Simulation summary

According to RPBE + defect scattering theory, a V_Si center in Ti5Si3 (P63/mcm) (remark: not checked against measurements; only the initial slope, as a whole at.% may add far less; may not be converged with the cell's size; it's magnetic in only some functionals) has a direction-averaged residual resistivity per atomic percent in the dilute limit of 62.9 μΩ cm per at.%.
According to LAK + defect scattering theory, vanadium incorporated on the Si sublattice in MoSi2 (I4/mmm) (remark: not checked against measurements; only the initial slope, as a whole at.% may add far less; may not be converged with the cell's size) has a direction-averaged residual resistivity per atomic percent in the dilute limit of 46.2 μΩ cm per at.%.
According to LAK + defect scattering theory, a F_i center in Al3Ti (I4/mmm) (D022 structure) (remark: not checked against measurements) has a direction-averaged residual resistivity per atomic percent in the dilute limit of 17.9 μΩ cm per at.%.
At the r²SCAN + defect scattering theory level, a Pd_Co center in CoSi (P213) (remark: not checked against measurements; only the initial slope, as a whole at.% may add far less; may not be converged with the cell's size) shows a dilute-limit defect resistivity per at.% of 63.4 μΩ cm per at.%.
At the PBEsol + defect scattering theory level, an Ar_Ag center in Ag (Fm-3m) shows a dilute-limit defect resistivity per at.% of 5.51 μΩ cm per at.%.
According to r²SCAN + defect scattering theory, a Fe_Ti center in TiSi2 (Fddd) (with a the shortest axis and c the longest) (remark: not checked against measurements; it's magnetic in only some functionals) has a direction-averaged residual resistivity per atomic percent in the dilute limit of 23.9 μΩ cm per at.%, an a-axis residual resistivity per atomic percent in the dilute limit of 22.3 μΩ cm per at.%, a specific residual resistivity along the b axis (dilute limit) of 22.6 μΩ cm per at.% and a c-axis residual resistivity per atomic percent in the dilute limit of 26.7 μΩ cm per at.%.
According to LAK + defect scattering theory, Ge on Co's site in CoSi2 (Fm-3m) (remark: not checked against measurements) has a dilute-limit defect resistivity per at.% of 5.95 μΩ cm per at.%.
At the RPBE + defect scattering theory level, a Ni_Ru center in Ru (P63/mmc) shows a direction-averaged residual resistivity per atomic percent in the dilute limit of 2.85 μΩ cm per at.%.
At the r²SCAN + defect scattering theory level, off-center H on Cu's site in CuAl2 (I4/mcm) (remark: not checked against measurements) shows a direction-averaged residual resistivity per atomic percent in the dilute limit of 4.04 μΩ cm per at.%, an a-axis residual resistivity per atomic percent in the dilute limit of 4.30 μΩ cm per at.% and a c-axis residual resistivity per atomic percent in the dilute limit of 3.51 μΩ cm per at.%.
At the PBEsol + defect scattering theory level, a Cl_Si center in HfSi2 (Cmcm) (the 4c Si site whose nearest neighbor is Si at 2.58 Å) (remark: not checked against measurements) shows a direction-averaged residual resistivity per atomic percent in the dilute limit of 41.5 μΩ cm per at.%.
According to RPBE + defect scattering theory, a Cd_Ir center in Ir (Fm-3m) has a dilute-limit defect resistivity per at.% of 3.99 μΩ cm per at.%.
At the LAK + defect scattering theory level, Si on Pd's site in Pd2Si (P-62m) (the 3f Pd site) (remark: not checked against measurements; the crystal distorts easily, so it may depend on the cell; may depend on the cell's size; may not be converged with the cell's size) shows a direction-averaged residual resistivity per atomic percent in the dilute limit of 23.8 μΩ cm per at.%.
At the PBEsol + defect scattering theory level, F substituting for Ni in an off-center position in NiSi (Pnma) (remark: not checked against measurements) shows a direction-averaged residual resistivity per atomic percent in the dilute limit of 17.2 μΩ cm per at.%.
At the LAK + defect scattering theory level, Cl on Al's site in Al3Nb (I4/mmm) (the 2b Al site, D022 structure) (remark: not checked against measurements; only the initial slope, as a whole at.% may add far less; may not be converged with the cell's size) shows a direction-averaged residual resistivity per atomic percent in the dilute limit of 117 μΩ cm per at.%.
According to LAK + defect scattering theory, a Zn_Al center in RuAl (Pm-3m) (remark: not checked against measurements) has a dilute-limit defect resistivity per at.% of 1.96 μΩ cm per at.%.
At the PBEsol + defect scattering theory level, a C_i center in Ta2Si (I4/mcm) (remark: not checked against measurements; spin-orbit coupling would change it) shows a direction-averaged residual resistivity per atomic percent in the dilute limit of 43.9 μΩ cm per at.%.